{"formula": "orthorhombic Ga5Al2As7", "sg": "Imm2", "case": "Si(Ga) (site 3 of 3), site fraction 1/10", "xc": "HSE", "calculated widest gap near the Fermi level [eV]": 1.368, "calculated gap between filled and empty levels [eV]": 0.000}
{"formula": "tetragonal Tl2HgSiSe4", "sg": "I-42m", "case": "neutral Si(Hg), pure-element reservoirs, 32-atom supercell", "xc": "PET-MAD-S 1.6 (machine-learned potential)", "defect formation energy [eV]": 0.94}
{"formula": "Zr3Se4", "sg": "C2/m", "case": "(110) surface, 10.4 Å film", "xc": "HSE", "work function [eV]": 4.12}
{"formula": "HfZr3Fe4Cu2", "sg": "P1", "xc": "HSE", "density of states within about 0.4 eV of the Fermi level [states/eV per atom]": 0.524}
{"formula": "CaPdIn2", "sg": "Cmcm", "case": "(001) surface, 3.9 Å film", "xc": "HSE", "calculated band gap [eV]": 0.00}
{"formula": "zircon-type ScAsO4(110) slab", "sg": "I41/amd", "case": "9.5-Å-thick slab", "xc": "HSE", "electron affinity [eV]": 3.74}
{"formula": "Hf2ZrTiTe8", "case": "neutral Hf vacancy in a sheet, 36-atom cell, from the pure elements", "xc": "GGA-PBEsol", "defect formation energy [eV]": 4.35}
{"formula": "rhombohedral SrMgAuAg", "sg": "R3m", "case": "La(Sr), site fraction 1/13", "xc": "GGA-PBEsol", "substitution energy [eV]": 0.00}
{"formula": "tetragonal ZrFe4Si2(001) slab", "sg": "P42/mnm", "case": "9.2-Å-thick slab", "xc": "PET-OMat-S (machine-learned potential)", "surface energy [J/m2]": 2.54}
{"formula": "tetragonal Y3Fe2B2N3", "sg": "I4/mmm", "case": "neutral V(B), pure-element reservoirs, 50-atom supercell", "xc": "r²SCAN", "defect formation energy [eV]": 2.57}
{"formula": "BaTlSb", "sg": "P63mc", "xc": "GGA-PBEsol", "remark": "without LO-TO splitting", "top optical phonon [cm-1]": 121}
{"formula": "tetragonal TiVGe(001) slab", "sg": "I4/mmm", "case": "13.8-Å-thick slab", "xc": "v2-sregTM", "work function [eV]": 3.54}